Ga on Hf's site next to La on Zr's site in HfZrO4 (Pc) (polar orthorhombic phase, Hf and Zr in alternate (001) planes, charge -1, spin 1/2, about C1 symmetry, nucleus: O with 2 Zr at 2.04 to 2.17 Å and 1 Hf at 2.13 Å, 2.58 Å from the atom with the most spin) was studied in PBEsol on HSE06 geometries (remark: this charge is never the stable one), where its isotropic ¹⁷O hyperfine coupling a equals -5.59 MHz, its axial ¹⁷O hyperfine coupling b (A∥ = a + 2b) equals -10.0 MHz, its quadrupole coupling eQVzz/h of ¹⁷O equals 0.60 MHz and its net spin on the atom (in its Voronoi cell) equals 0.064 electrons. A complex of Ca on the Hf site and W on the Hf site in monoclinic HfO$_2$ (charge -2, spin 1, about C1 symmetry, nucleus: O with 1 W at 1.97 Å, 1 Hf at 2.00 Å and 1 Ca at 2.34 Å, 1.97 Å from the atom with the most spin) was studied in PBEsol on HSE06 geometries, where its isotropic ¹⁷O hyperfine coupling a equals 1.90 MHz, its axial ¹⁷O hyperfine coupling b (A∥ = a + 2b) equals -2.72 MHz, its quadrupole coupling eQVzz/h of ¹⁷O equals -2.43 MHz and its net spin on the atom (in its Voronoi cell) equals 0.076 electrons.